monolayer MoS2 with 1.4 × 10¹⁴ cm⁻² of its sulfur atoms replaced by fluorine, in-plane supercell area: 1.40 nm2 / r²SCAN+rVV10 (remark: from a provisional projection) / back-bond strength as mean ICOHP before modification, Mo–S bonds that stay intact at surface Mo bonding to 1 added F: -3.46 eV / mean ICOHP of the intact Mo–S back bonds after modification, for surface Mo bonded to 1 added F: -3.58 eV